DFT results

Formula, Method, Remark, Result
amorphous SiN0.111 (mass density 2.263 g cm⁻³), r²SCAN+rVV10, a learned potential made the glass, Young's modulus of elasticity 117.918 GPa; mean bond length ⟨d⟩ 2.287 angstrom; formation energy per atom (E_form) 0.099 eV per atom; pressure (−Tr(σ)/3) -2.813 GPa
amorphous Hf58Sr31Ta11 oxide, r²SCAN+rVV10, a learned potential made the glass, Cahill-Pohl lower limit to the thermal conductivity at room temperature 0.79 W/m-K; Cahill minimum lattice thermal conductivity κ_min at high temperature 0.86 W/m-K; longitudinal sound speed c_L 4.39 km/s; transverse elastic wave velocity 2.29 km/s
amorphous WAlZrB (atomic ratio W:Al:Zr:B = 68:14:6:12), r²SCAN, a learned potential made the glass; this method failed its lab check, κ_tot(300 K) 4.68 W/m-K; charge-carrier thermal conductivity at room temperature 4.14 W/m-K; vibrational thermal conductivity κ_vib (300 K) 0.54 W/m-K
amorphous GeTeSe (atomic ratio Ge:Te:Se = 28:62:10), r²SCAN+rVV10, a learned potential made the glass; this method failed its lab check; its conductivities tend to be low, diffuson thermal conductivity (Allen-Feldman) at room temperature 0.130 W/m-K; thermal diffusivity a (T = 300 K) 0.110 mm²/s